According to BLYP, hexagonal Y₄SnN₂S in P6̄m2 has a density of states within about 0.4 eV of the Fermi energy of 0.334 states/eV per atom.
At the LDA level, substitutional calcium on the magnesium site (site 2 of 2) in tetragonal Mg₄ScSe₅ in I4/mmm (on 1 of 20 sublattice sites) shows a density of states within about 0.4 eV of the Fermi energy of 0.253 states/eV per atom.
At the r2SCAN level, Cu substituting for Si in Co2ZrSi2 in I4/mmm (1 in 10) shows a density of states within about 0.4 eV of the Fermi energy of 0.521 states/eV per atom.
At the r²SCAN+SOC level, rhombohedral Y₇Sc₇TeSe₁₃ in R3 shows a density of states within about 0.4 eV of the Fermi energy of 0.551 states/eV per atom.
According to r2SCAN, a neutral vacancy on the yttrium sublattice in Y₂C electride (supercell size: 36 atoms) has a density of states within about 0.4 eV of the Fermi energy of 0.672 states/eV per atom.
According to HSE12s, a neutral Pd vacancy (site 3 of 5) in WPd12In3 in P4/mmm (32-atom cell) has a density of states within about 0.4 eV of the Fermi energy of 0.279 states/eV per atom.
At the r2SCAN level, tetragonal MgTi₂O₄ in I4₁/amd shows a density of states within about 0.4 eV of the Fermi energy of 0.588 states/eV per atom.
According to r2SCAN, rhombohedral Ta₂W₃S₉Se in R3m has a density of states within about 0.4 eV of the Fermi energy of 0.268 states/eV per atom.
At the HSE06 level, substitutional vanadium on the niobium site (site 3 of 3) in orthorhombic Ta₇Nb₅ in Cmmm (on 1 of 10 sublattice sites) shows a density of states within about 0.4 eV of the Fermi energy of 1.129 states/eV per atom.
At the r2SCAN level, tetragonal Ti₃Rh₄Pd in P4/mmm (remark: doubtful: the average over energy may be far from the value at the Fermi level itself, and can even change the other way) shows a density of states within about 0.4 eV of the Fermi energy of 0.557 states/eV per atom.
According to WC, A15 V3Ge in Pm-3n has a density of states within about 0.4 eV of the Fermi energy of 1.295 states/eV per atom.
At the r²SCAN+D3(BJ) level, tetragonal LaY₂Pd₉ in P4/mmm shows a density of states within about 0.4 eV of the Fermi energy of 0.393 states/eV per atom.
At the HSE06 level, rhombohedral SrMg₉Y₂ in R3̄m shows a density of states within about 0.4 eV of the Fermi energy of 0.649 states/eV per atom.
At the r²SCAN+SOC level, neutral antisite palladium on the titanium sublattice in hexagonal TiPdIn in P6₃/mmc (supercell size: 36 atoms) shows a density of states within about 0.4 eV of the Fermi energy of 0.640 states/eV per atom.
At the HSE12s level, a neutral vacancy on the cobalt sublattice (next to 4 Co, 1 Ir and 7 Ni) in orthorhombic IrCo₆Ni₅ in Cmmm (supercell size: 36 atoms) (remark: doubtful: the cells may be in different spin or electronic states, so their differences needn't come from the stated change) shows a density of states within about 0.4 eV of the Fermi energy of 0.215 states/eV per atom, a spin polarization ratio near the Fermi energy of -12.57 %, a M_tot per cell of 53.47 μ_B and a maximum local spin moment of 2.458 μ_B.
At the PBEsol level, neutral antisite palladium on the nickel sublattice in trigonal CoPdNiSi₆ in P3m1 (supercell size: 36 atoms) shows a density of states within about 0.4 eV of the Fermi energy of 0.203 states/eV per atom.
According to optB88-vdW, Sc2Si3 in Fdd2 has a density of states within about 0.4 eV of the Fermi energy of 0.399 states/eV per atom.
At the r2SCAN level, neutral antisite iron on the platinum sublattice (next to 4 Fe and 8 Pt) in triclinic Fe₄Pt₅Ni₄ in P1̄ (supercell size: 26 atoms) shows a density of states within about 0.4 eV of the Fermi energy of 0.694 states/eV per atom, a spin polarization ratio near the Fermi energy of -59.97 %, a M_tot per cell of 37.96 μ_B and a maximum local spin moment of 3.328 μ_B.
According to optB88-vdW, TaNiCuZn in F-43m has a density of states within about 0.4 eV of the Fermi energy of 0.457 states/eV per atom.
According to r²SCAN+rVV10, substitutional rhodium on the yttrium site in AlB2-type YB₂ (on 1 of 8 sublattice sites) has a density of states within about 0.4 eV of the Fermi energy of 0.247 states/eV per atom.
According to r²SCAN+SOC, tetragonal Sr₈Pd₅Au in I4̄ has a density of states within about 0.4 eV of the Fermi energy of 0.436 states/eV per atom.
According to r2SCAN, triclinic Sn₅Ge₁₁ in P1 has a density of states within about 0.4 eV of the Fermi energy of 0.069 states/eV per atom.
At the SOGGA11 level, orthorhombic Ni₂Si in Pmmn shows a density of states within about 0.4 eV of the Fermi energy of 0.471 states/eV per atom.
According to HSE03, neutral antisite rhenium on the silicon sublattice (6-fold site) in trigonal TaReSi in P31m (supercell size: 27 atoms) has a density of states within about 0.4 eV of the Fermi energy of 0.451 states/eV per atom.
At the optPBE-vdW level, neutral antisite scandium on the iridium sublattice in rhombohedral Sc₂IrCo₃ in R3̄m (supercell size: 24 atoms) shows a density of states within about 0.4 eV of the Fermi energy of 1.266 states/eV per atom.
According to r2SCAN, orthorhombic GdPd₂GaSi₂ in Cmmm has a density of states within about 0.4 eV of the Fermi energy of 0.288 states/eV per atom, a spin polarization ratio near the Fermi energy of -0.88 %, a Voigt–Reuss–Hill shear modulus of 58.94 GPa, an isotropic Young's modulus in the Voigt–Reuss–Hill (VRH) scheme of 154.3 GPa, a maximum zone-centre vibrational frequency of the computational cell of 366.5 1/cm and a maximum local spin moment of 7.098 μ_B.
According to PBEsol, a neutral vacancy on the molybdenum sublattice in trigonal VMoC in P3m1 (supercell size: 27 atoms) has a density of states within about 0.4 eV of the Fermi energy of 0.551 states/eV per atom.
At the MS1 level, tetragonal Ca₂Pt₃AlGe₄ in P4̄m2 shows a density of states within about 0.4 eV of the Fermi energy of 0.401 states/eV per atom.
At the optPBE-vdW level, a neutral vacancy on the barium sublattice in tetragonal Ba₂Ag₃ZnAl₄ in P4̄m2 (supercell size: 40 atoms) shows a density of states within about 0.4 eV of the Fermi energy of 0.602 states/eV per atom.
According to HSE06, monoclinic Ir₇NiSnGe₃ in Cm has a density of states within about 0.4 eV of the Fermi energy of 0.395 states/eV per atom.
According to HSE06, substitutional silicon on the gallium site (site 1 of 3) in tetragonal Sr₂Cu₃Ga₄Ge in P4̄m2 (x_Si = 12.5%) has a density of states within about 0.4 eV of the Fermi energy of 0.325 states/eV per atom.
At the rev-vdW-DF2 level, a neutral vacancy on the platinum sublattice (10-fold site) in tetragonal YPt₅As in P4/mmm (supercell size: 28 atoms) shows a density of states within about 0.4 eV of the Fermi energy of 0.301 states/eV per atom.